Calculated properties

HSE06 gives ordered InTe0.5S0.5 [Pmn2_1] (remark: doubtful: it includes the strain energy of another functional's geometry) a mixing enthalpy with respect to Pnnm InS and Pnnm InTe of 13.82 meV/atom.